Computed values

[DD-r2SCAN] diamond cubic Si, nearest-neighbor Ga_Si–Ga_Si pair, lowest formation energy configuration for each q: relaxation volume (charge -1, Fermi level at the valence band top) = 6.4 Å³, relaxation volume (charge -1, Fermi level at the conduction band bottom) = 9.2 Å³, slope of the formation energy with tensile biaxial strain in the (001) plane (charge -1, Fermi level at the valence band top) = -50 meV/%, slope of the formation energy with tensile strain under uniaxial stress along [110] (charge -1, Fermi level at the valence band top, minimum over orientations) = -49 meV/%, slope of the formation energy with tensile strain under uniaxial stress along [110] (charge -1, Fermi level at the valence band top, maximum over orientations) = 2 meV/%
[r2SCAN with HSE06 band edges] CaF2 in Fm-3m, N on F's site, in the growth that favours it most, with chemical potentials relative to the elements of -1.03 eV for N and -5.82 eV for F (remark: an unsure finite-size correction; not checked against measurements): formation energy with Fermi level at valence band top (charge +4) = -2.61 eV, formation energy with Fermi level at valence band top (charge +3) = -2.82 eV
[harmonic transition-state theory on RPBE//rev-vdW-DF2] Al(CH3)2Cl2(ads) → Al(CH3)2Cl(ads) + Cl(ads) on Al-terminated Al3Ti(110) (remark: an adsorbate has partly split; the saddle is mainly another motion than the bond's breaking): log10 of the backward rate constant in s⁻¹ (300 °C, per site at unit coverages) = 10.3
[scalar-relativistic r2SCAN] Cu–Ag pair (neutral atoms, isolated), head-on impact, CM-frame energies, lowest electronic state obtained (remark: not checked against measurements): distance of closest approach (at 1 eV) = 1.818 Å, distance of closest approach (at 3 eV) = 1.723 Å, distance of closest approach (at 10 eV) = 1.549 Å, distance of closest approach (at 30 eV) = 1.338 Å, distance of closest approach (at 100 eV) = 1.081 Å, distance of closest approach (at 300 eV) = 0.841 Å
[scalar-relativistic CCSD(T)] N–Lu pair (neutral atoms, isolated), spin treatment: unrestricted, state: lowest found (remark: unlike r2SCAN's): net number of unpaired spins (0.2 Å apart) = 2, net number of unpaired spins (0.25 Å apart) = 2, net number of unpaired spins (0.35 Å apart) = 2, net number of unpaired spins (0.4 Å apart) = 2, net number of unpaired spins (0.45 Å apart) = 2, net number of unpaired spins (0.7 Å apart) = 0.00
[transition-state theory on HSE06-D3(BJ)//r2SCAN+rVV10] amorphous SiO2 with 4.1 OH per nm², bis(cyclopentadienyl)dihydridomolybdenum adsorbed on a full inhibitor layer of (dimethylamino)trimethylsilane (bound by SiMe3(NMe2) + H* → SiC3H9* + C2H7N; 2.8 per nm²), less one molecule per cell,, 1.45 nm² cell, gas at 10 Pa (remark: not checked against measurements; one patch of a glass that a learned potential made; the slab has a lower form; with estimated vibrations): log10 of the equilibrium fractional coverage by the intact molecule, ignoring reactions (250 °C) = -6.2
[r2SCAN+rVV10] bare (0001) face of ruthenium, reaction HfCp2Cl2 → Hf(C5H5)2Cl* + Cl* (HfCp2Cl2 = dichlorobis(cyclopentadienyl)hafnium), 1.01 nm² periodic slab model (remark: this method missed its lab check on barriers; a higher saddle may lie on the way; other bonds change too): transition-state energy (relative to the separated reactants) = -2.25 eV, largest barrier from a minimum on the path itself = 0.02 eV
[r2SCAN+rVV10//rev-vdW-DF2] NH3* → NH2* + H* on Mo(110) precovered with 6.2 Br/nm², periodic surface cell of 1.12 square nanometres (remark: the same calculation in rev-vdW-DF2 missed its lab check on clean surfaces' barriers; any barrier to entering the layer is left out): energy of the transition state relative to the gas-phase reactant = -0.16 eV
[r²SCAN] zinc blende GaAs in F-43m, nearest-neighbor B_Ga–V_Ga pair, charge -3, Cs symmetry, local vibrational mode: the highest of 3: isotope shift of the harmonic wavenumber (¹⁰B in place of ¹¹B at the defect's B) = 23.9 cm-1
[r²SCAN] H interstitial in low-density amorphous InGaZnO4 (5.53 g/cm³), structure 3, 168 atoms per cell, EF = EC, μ = ½E(H2) (remark: a learned potential made the glass; not checked against measurements; includes a lasting rearrangement of the glass): formation energy at the most stable site (charge -1, as a hydroxyl beside two trapped electrons) = 0.21 eV
[HSE] ferroelectric LiTaO3 in R3c, Al_Li, using elemental reference phases for the atomic chemical potentials (remark: not checked against measurements): formation energy with Fermi level in mid gap = -2.84 eV, most stable charge with Fermi level in mid gap = 2 e, formation energy with Fermi level at valence band top (charge +2) = -8.32 eV
[ωB97M-V//ωB97X-D3(BJ)] the gas-phase dissociative ionization e⁻ + AlPhCl → AlPh⁺ + Cl + 2 e⁻ (remark: not checked against measurements): thermochemical threshold energy at 0 K = 11.06 eV